Computed values

formula	symmetry	case	expt.	functional	result
tetragonal SrCu2O4	No. 88	-	-	r²SCAN+U	density 5.51 g/cm³; ΔE vs. competing phases -37 meV per atom
SiO2	Ia-3d	-	SiO2 (phase not stated): density = 2.65 g/cm³ (crystalline); SiO2 (quartz, P3121): cohesive energy = 1851 kJ/mol, or 6.395 eV per atom (0 K)	r²SCAN	density 1.93 g/cm³; ΔE vs. competing phases 22 meV per atom; energy of cohesion 6.45 eV/atom
Lu5ScAl6O18	Pmc21	-	-	r²SCAN	density 7.72 g/cm³; ΔE vs. competing phases 18 meV per atom; energy of cohesion 6.88 eV/atom
orthorhombic Zn2SiO4	No. 61	-	Zn2SiO4 (willemite, R-3): density = 4 g/cm³	r²SCAN	density 4.59 g/cm³; ΔE vs. competing phases 45 meV per atom; energy of cohesion 4.93 eV/atom
tetragonal BaMn4FeGe2Sb	No. 129	-	-	r²SCAN	density 6.28 g/cm³; ΔE vs. competing phases 49 meV per atom; energy of cohesion 3.69 eV/atom; Fermi-level density of states 0.26 per eV per atom
Mg2Ru4Al3	I4/mmm	-	-	r²SCAN	density 6.75 g/cm³; ΔE vs. competing phases 70 meV per atom; energy of cohesion 4.82 eV/atom; Fermi-level density of states 0.65 per eV per atom
Sc2ZrTi2C4	C2/m	-	-	r²SCAN	density 4.54 g/cm³; energy of cohesion 6.76 eV/atom; Fermi-level density of states 0.326 per eV per atom
cubic Ru2HfSi	No. 225	-	-	r²SCAN	density 11.69 g/cm³; energy of cohesion 6.75 eV/atom
orthorhombic Cs3SbS4	No. 62	-	-	r²SCAN	density 3.61 g/cm³; energy of cohesion 3.17 eV/atom
Cs2Hf12N15	C2/m	-	-	r²SCAN	density 10.55 g/cm³; ΔE vs. competing phases 30 meV per atom; energy of cohesion 6.88 eV/atom; Fermi-level density of states 0.12 per eV per atom
Ni2IrPt2	I4mm	-	-	r²SCAN	density 17.43 g/cm³; ΔE vs. competing phases 61 meV per atom; energy of cohesion 5.60 eV/atom; Fermi-level density of states 0.92 per eV per atom
cubic MgPt	No. 198	-	-	r²SCAN	density 11.36 g/cm³; energy of cohesion 4.45 eV/atom; Fermi-level density of states 0.383 per eV per atom
Cu3Cd2Zn2Al3Te8Se2	C2	-	-	r²SCAN	density 5.39 g/cm³; ΔE vs. competing phases 29 meV per atom; energy of cohesion 3.06 eV/atom
orthorhombic ordered Cd0.5Zn0.5S	No. 31	-	-	r²SCAN+rVV10	density 4.57 g/cm³; ΔE vs. competing phases 19 meV per atom; energy of cohesion 3.14 eV/atom
trirutile-type MgTa2O6	-	-	-	r²SCAN	density 7.82 g/cm³; ΔE vs. competing phases -43 meV per atom; energy of cohesion 6.96 eV/atom
Mg3Ti2H	P63/mmc	no spin	-	r²SCAN	density 2.78 g/cm³; energy of cohesion 2.84 eV/atom; Fermi-level density of states 0.766 per eV per atom
Pb3Ru3O11	Pn-3	-	-	r²SCAN	density 8.52 g/cm³; ΔE vs. competing phases 41 meV per atom; energy of cohesion 4.60 eV/atom; Fermi-level density of states 0.09 per eV per atom
rhombohedral LaBiOS2	No. 166	-	-	r²SCAN+rVV10	density 6.18 g/cm³; ΔE vs. competing phases 31 meV per atom; energy of cohesion 5.09 eV/atom
rhombohedral Pd3Cu2	No. 166	-	-	r²SCAN	density 10.82 g/cm³; ΔE vs. competing phases 29 meV per atom; energy of cohesion 4.08 eV/atom; Fermi-level density of states 0.76 per eV per atom
monoclinic FeO	No. 12	-	FeO (Fm-3m): cohesive energy = 4.84 eV per atom; FeO (wüstite, NaCl type, Fm-3m): density = 5.7 g/cm³ (iron-deficient Fe1-xO)	r²SCAN	density 5.37 g/cm³; ΔE vs. competing phases 183 meV per atom; energy of cohesion 5.00 eV/atom
tetragonal AgNi4O8	No. 87	-	-	r²SCAN	density 6.23 g/cm³; ΔE vs. competing phases -16 meV per atom; energy of cohesion 4.29 eV/atom; Fermi-level density of states 0.35 per eV per atom
hexagonal NaTaTe2	No. 194	-	-	r²SCAN	density 7.53 g/cm³; ΔE vs. competing phases 78 meV per atom; energy of cohesion 4.00 eV/atom
tetragonal Ra2SnO4	No. 139	-	-	r²SCAN	density 8.63 g/cm³; ΔE vs. competing phases -39 meV per atom; energy of cohesion 5.00 eV/atom
triclinic Cs2InBTe5	No. 1	-	-	r²SCAN+rVV10	density 4.89 g/cm³; ΔE vs. competing phases 70 meV per atom; energy of cohesion 3.16 eV/atom